Simulation summary

When O vacancy in (H3O)LiSO4 (space group Pna21) (site 4a at 0.01 0.3 0.47) is calculated with DD-RSH-CAM (remark: further charges may be stable), the (2+/0) defect level above the top of the valence band is 5.35 eV and the (2+/0) defect level below the bottom of the conduction band is 5.72 eV.

We ran DFT-r2SCAN on the (001) surface of YCu$_{2}$Si$_{2}$ (space group I4/mmm) (Si termination above 2 Cu) and found that its electron work function is 4.78 eV.

We ran DFT-r2SCAN on the (0001) surface of CaAuSb (space group P63mc) (ending in half a plane of Ca over Au) and found that its electron work function is 1.65 eV.

We ran DFT-r2SCAN on the (001) surface of Rb$_{2}$Pb$_{4}$O$_{7}$ (space group P$\bar{1}$) (Pb termination above Pb and O, from the bulk band edges) and found that its electron affinity (EA) is 4.21 eV.

When filled skutterudite LaRu$_{4}$As$_{12}$ (space group Im$\bar{3}$) is calculated with DFT-r2SCAN, the atomic volume is 18.4 Å^3/atom.

When a Nb-on-Ti substitution next to a F-on-O substitution in anatase (titania) is calculated with DFT-HSE06 (remark: shallow levels aren't counted), the lowest-energy charge state throughout the bandgap is 2 e.

When a neutral Ca monovacancy in CaNi$_{2}$P$_{2}$ (space group I4/mmm) (calcium chemical potential at its upper limit) is calculated with DFT-r2SCAN, the defect formation energy (no ionic relaxation) is 3.40 eV and the change in net magnetisation is 0.0 μ_B.

We ran r2SCAN+rVV10 with HSE06 band edges on Ba on the Hg site in BaHgSe$_{2}$ (space group Pmc2$_{1}$) (2b (0.5 0.14 0.51), allowed μ$_{i}$ giving the lowest defect E$_{form}$) and found that its ΔH$_{f}$ (E$_{F}$ = E$_{VBM}$ + E$_{g}$/2) is 1.29 eV.

When the (10-14) surface of SrCu2Ga (space group R-3m) (ending in Cu over SrGa) is calculated with DFT-r2SCAN, the isotropic surface stress f (tensile positive) is 0.4 N/m.

When the (001) surface of m = 8 monophosphate tungsten bronze W$_{4}$O$_{10}$(PO$_{4}$) (O termination above WO, O, O and W) is calculated with DFT-r2SCAN, the isotropic surface stress f (tensile positive) is -1.0 N/m.

We ran DFT-r2SCAN on C on the Si site next to a B-on-Si substitution in zincblende silicon carbide and found that its lowest total energy found for defects 4.36 Å apart minus that of the nearest pair in the -1 charge state is -0.04 eV.

We ran r2SCAN with HSE06 band edges on a Te-on-Sb substitution in Na$_{2}$Sb$_{4}$O$_{7}$ (space group C2/c) (on the 8f position with (x, y, z) = (0.21, 0.43, 0.28)) and found that its (1+/3-) defect level above the top of the valence band is 2.75 eV and its (1+/3-) defect level below the bottom of the conduction band is 1.29 eV.

We ran DFT-HSE06 on the (001) surface of Ca3GeO (space group Pnma) (ending in 2 Ca over Ca, from the bulk band edges) (remark: The ionisation energy lies outside the usual range, so it may be wrong) and found that its electron affinity (EA) is 1.17 eV.

When the (001) surface of SrSn (space group Cmcm) (ending in half a plane of SrSn over SrSn) is calculated with DFT-r2SCAN, the surface energy γ is 0.68 J m⁻².

We ran DFT-r2SCAN on a S-on-O substitution next to a Li-on-Ga substitution in β-gallium(III) oxide (remark: Li_Ga–S_O(+4) has rearranged away from the named sites) and found that its metastable (4+/3+) defect level above the top of the valence band is 2.02 eV.

When the (101) surface of Dy$_{2}$Ni$_{2}$Al (space group Immm) (half a plane of Al termination above Dy) is calculated with DFT-r2SCAN, the isotropic surface stress f (tensile positive) is 1.5 N/m.

We ran r2SCAN+rVV10 with HSE06 band edges on a H interstitial defect in BaAgTeF (space group P4/nmm) (in the growth limit that most favours this defect) and found that its formation energy at the VBM for charge state +1 is 1.31 eV and its formation energy at the VBM for charge state -1 is 3.54 eV.

We ran DFT-HSE06 on a C-on-P substitution in BeZnSi$_{2}$P$_{4}$ (space group I$\bar{4}$) and found that its (0/1-) defect level above the top of the valence band is 0.07 eV and its (0/1-) defect level below the bottom of the conduction band is 1.90 eV.

We ran r2SCAN with HSE06 band edges on a S-on-O substitution in aragonite calcium carbonate (Wyckoff position 4c at (0.1, 0.25, 0.58)) (remark: further charges may be stable) and found that its zero-phonon energy for electron capture at a centre of charge +1 is 5.11 eV, its reorganisation energy λ for electron capture by a centre of charge +1 is 1.15 eV, its average phonon energy for electron capture in charge state +1 is 73 meV, its lower bound on the Huang–Rhys factor S for electron capture in charge state +1 is 15.7, its classical activation energy for non-radiative electron capture by a centre of charge +1 is 3.41 eV and its photoluminescence peak energy for radiative recombination of a conduction-band electron with the defect in charge state +1 is 3.96 eV.

When a neutral Zn monovacancy in Sr$_{2}$ZnGe$_{2}$O$_{7}$ melilite (zinc chemical potential at its upper limit) is calculated with DFT-r2SCAN, the change in net magnetisation is 0.0 μ_B.

We ran r2SCAN with HSE06 band edges on Be on B's site in BN (space group F-43m) (remark: further charges may be stable) and found that its number of unpaired spins in charge state 0 is 1 and its number of unpaired spins in charge state -1 is 0.00.

We ran r2SCAN+rVV10 with HSE06 band edges on a W-on-Hf substitution in 1T-hafnium disulphide and found that its zero-phonon energy for electron capture at a centre of charge +1 is 1.03 eV, its reorganisation energy λ for electron capture by a centre of charge +1 is 0.41 eV, its average phonon energy for electron capture in charge state +1 is 29 meV, its lower bound on the Huang–Rhys factor S for electron capture in charge state +1 is 14.2, its classical activation energy for non-radiative electron capture by a centre of charge +1 is 0.24 eV and its photoluminescence peak energy for radiative recombination of a conduction-band electron with the defect in charge state +1 is 0.62 eV.

We ran r2SCAN+rVV10 with HSE06 band edges on S on the Ge site in GeSiS$_{3}$ (space group P2$_{1}$/c) (remark: further charges may be stable) and found that its (2+/0) defect level above the top of the valence band is 0.10 eV, its (2+/0) defect level below the bottom of the conduction band is 2.80 eV, its (0/4-) defect level above the top of the valence band is 1.64 eV and its (0/4-) defect level below the bottom of the conduction band is 1.26 eV.

We ran r2SCAN with HSE06 band edges on a Cr-on-Sn substitution in rutile stannic oxide (space group P4$_{2}$/mnm) (in the growth limit that most favours this defect) and found that its formation energy at the VBM for charge state +2 is -0.55 eV, its formation energy at the VBM for charge state +1 is -0.39 eV, its formation energy at the VBM for charge state 0 is 0.76 eV and its formation energy at the VBM for charge state -1 is 2.97 eV.